[r2SCAN] wurtzite GaN with 4.17% Sr and 4.17% Sn on the cation sublattice, zero pressure, one Ga44Sr2Sn2N48 SQS (remark: not checked against measurements): open-circuit longitudinal sound velocity along the c axis = 7.66 km/s
[r2SCAN] wurtzite Al0.75Sc0.25N with substitutional Be (8.33% of cations) and substitutional O (8.33% of anions), zero pressure, one Al32Sc12Be4N44O4 SQS: open-circuit longitudinal sound velocity along the c axis = 9.28 km/s
[r2SCAN+rVV10] B-doped wurtzite AlN with B on 4.17% of cation sites, (0001) film, εxx = εyy = -2%, single SQS cell (Al46B2N48) (remark: not checked against measurements): open-circuit longitudinal sound velocity along the c axis = 11.71 km/s
[PBEsol] Gd-doped wurtzite AlN with Gd on 16.7% of cation sites, (0001) film, εxx = εyy = -1%, single SQS cell (Al40Gd8N48) (remark: not checked against measurements): open-circuit longitudinal sound velocity along the c axis = 8.31 km/s
[r2SCAN+rVV10] wurtzite Al0.67Sc0.33N with substitutional Ca (2.08% of cations) and substitutional O (2.08% of anions), zero pressure, one Al31Sc16CaN47O SQS: open-circuit longitudinal sound velocity along the c axis = 8.71 km/s
[r2SCAN] wurtzite GaN with Ca on 25% of the cation sites and Si on 25% of the cation sites, stress-free, one quasi-random Ga24Ca12Si12N48 cell (remark: not checked against measurements): open-circuit longitudinal sound velocity along the c axis = 7.72 km/s
[LDA] wurtzite GaN with 2.08% Li and 4.17% Ti on the cation sublattice, zero pressure, one Ga45Ti2LiN48 SQS (remark: not checked against measurements): open-circuit longitudinal sound velocity along the c axis = 7.96 km/s
[LDA] Ca-doped wurtzite ZnO with Ca on 33.3% of cation sites, zero pressure, one Zn32Ca16O48 SQS (remark: not checked against measurements): open-circuit longitudinal sound velocity along the c axis = 5.89 km/s
[LDA] wurtzite GaN with 8.33% Be and 8.33% Si on the cation sublattice, zero pressure, one Ga40Be4Si4N48 SQS (remark: not checked against measurements): open-circuit longitudinal sound velocity along the c axis = 8.37 km/s
[PBEsol] Lu-doped wurtzite GaN with Lu on 16.7% of cation sites, (0001) film, εxx = εyy = +1%, single SQS cell (Ga40Lu8N48) (remark: not checked against measurements): open-circuit longitudinal sound velocity along the c axis = 6.40 km/s
[r2SCAN] wurtzite AlN with 8.33% Zn and 8.33% Ti on the cation sublattice, (0001) film, εxx = εyy = 0%, single SQS cell (Al40Zn4Ti4N48) (remark: not checked against measurements): open-circuit longitudinal sound velocity along the c axis = 10.02 km/s
[r2SCAN] wurtzite ZnO with Be on 8.33% of the cation sites, (0001) film at -1% biaxial strain, one quasi-random Zn44Be4O48 cell (remark: not checked against measurements): open-circuit longitudinal sound velocity along the c axis = 6.84 km/s
[r2SCAN] wurtzite AlN with 4.17% Zn and 2.08% V on the cation sublattice, zero pressure, one Al45Zn2VN48 SQS: open-circuit longitudinal sound velocity along the c axis = 10.72 km/s
[PBEsol] wurtzite-structure AlN with an overall cation-site Sc fraction of 16.7% and the dopants placed only in every other basal plane, Al40Sc8N48 periodic cell, no epitaxial constraint, relaxed lattice: open-circuit longitudinal sound velocity along the c axis = 9.67 km/s
[PBEsol] Sc-doped wurtzite GaN with Sc on 41.7% of cation sites, zero pressure, one Ga28Sc20N48 SQS (remark: not checked against measurements): open-circuit longitudinal sound velocity along the c axis = 6.71 km/s
[r2SCAN] La-doped wurtzite GaN with La on 33.3% of cation sites, (0001) film, εxx = εyy = +1%, single SQS cell (Ga32La16N48) (remark: not checked against measurements): open-circuit longitudinal sound velocity along the c axis = 5.81 km/s